Formula, System, Method, Remark, Energy of the pair of substitutional Pd and a vacancy on Rh sites above the most stable state of Pd there [eV]
migration of palladium in the plane of the coincidence interface between Rh(111) and the Ti-terminated (111) face of TiN, "16:13 surface unit cells, twist angle 13.9°, in-plane strain in TiN of -0.4% and -0.4%", RPBE, "the same calculation in r2SCAN missed its lab check; an idealized interface; metastable, as the host can rebuild around the defect", 1.28